Simulation summary

- amorphous-phase InGaZnO4, O atom (neighbours Ga at 1.94 Å (which has 5 O), Zn at 1.97 Å (4 O), In at 2.20 Å (5 O), In at 2.33 Å (4 O); 2.62 Å from the defect) at an O vacancy with one H 2.5 Å away (charge 0; as H on metal; the missing O was bonded to 2 In and 2 Zn; the metals nearest to the vacant site are In at 2.3 Å, Zn at 2.4 Å, Zn at 2.4 Å, In at 2.8 Å and Zn at 2.9 Å): HSE06 on r2SCAN geometries (remark: a learned potential made the glass; it may ionize in a larger cell; this form is never the stable one in HSE06) s-channel spin population in the atom's projector augmented-wave sphere 0.012 electrons, p component of the local spin magnetization in the PAW sphere 0.039 electrons